First-principles data

According to r2SCAN, Mg<sub>4</sub>H(BH<sub>4</sub>)<sub>7</sub> in Cm, #8 has a calculated band gap of 6.78 eV.
According to r2SCAN+rVV10, Ta<sub>2</sub>Te in P4/nmm, #129 has a calculated band gap of 0.00 eV.
At the HSE06 level, NiPS in C2/c shows a calculated band gap of 2.15 eV.
At the HSE06 level, CsSbBr<sub>6</sub> in C2/c, #15 shows a calculated band gap of 2.06 eV.
At the HSE06 level, scheelite-type yttrium orthovanadate in I4<sub>1</sub>/a, #88 shows a calculated band gap of 4.40 eV. Experimentally, YVO4 (I41/amd) has a band gap of 3.7 eV (host lattice of activated phosphor).
At the r2SCAN+rVV10 level, ordered K<sub>0.5</sub>Na<sub>0.5</sub>AsTeO<sub>6</sub> in P312, #149 shows a calculated band gap of 3.68 eV.
At the HSE06 level, CsGa<sub>3</sub>As<sub>2</sub>Se<sub>2</sub> in I-4m2, #119 shows a calculated band gap of 1.61 eV.
At the PBE level, CaRh<sub>2</sub>B<sub>2</sub> in Fddd, #70 shows a calculated band gap of 0.00 eV.
According to r2SCAN+U, Au<sub>2</sub>AlCrO<sub>4</sub> in P-3m1, #164 has a calculated band gap of 1.24 eV.
At the GW (G₀W₀@r2SCAN) level, LuHfNbO<sub>6</sub> in Cm, #8 shows a calculated band gap of 4.51 eV.
According to HSE06, LiFeS<sub>2</sub> in I222, #23 has a calculated band gap of 2.40 eV.
According to r2SCAN, Li<sub>4</sub>TiS<sub>4</sub> in I-42m, #121 has a calculated band gap of 2.76 eV.